With r2SCAN meta-GGA, we obtain for Ca3MgC [Pm-3m] a density of states within about 0.4 eV of the Fermi level of 0.901 states/eV per atom.

With rev-vdW-DF2, we obtain for B2 PdCu [Pm-3m] a density of states within about 0.4 eV of the Fermi level of 1.155 states/eV per atom.

With LAK, we obtain for IrGe [Pnma] a density of states within about 0.4 eV of the Fermi level of 0.487 states/eV per atom.

Calculations on WCrNi [Imma] with SCAN yield a density of states within about 0.4 eV of the Fermi level of 1.059 states/eV per atom.

Calculations on Ba2PtAu [R3m] with DFT (PBEsol) yield a density of states within about 0.4 eV of the Fermi level of 0.708 states/eV per atom.

Calculations on ordered Ni2Al0.5Ga0.5SiGe2 [P1] (m/n superlattice, m = 1, n = 1) with HSE06 hybrid DFT yield a density of states within about 0.4 eV of the Fermi level of 0.187 states/eV per atom.

Calculations on Hf2Zr2CN2 [P2] (m/n superlattice, m = 2, n = 2) with r2SCAN meta-GGA yield a density of states within about 0.4 eV of the Fermi level of 0.475 states/eV per atom.

With DFT (PBEsol), we obtain for Ba2FeRuO6 [Fm-3m] a density of states within about 0.4 eV of the Fermi level of 0.569 states/eV per atom, a spin polarisation near the Fermi level of 42.81 % and a largest spin moment on one atom of 3.665 μB.